Calculated properties

| crystal | space group | theory | remark | N(E) within ~0.2 eV of EF [states/eV per atom] |
|---|---|---|---|---|
| tetragonal SrCuGaN | P4/nmm, tetragonal | PBEsol | doubtful | 0.284 |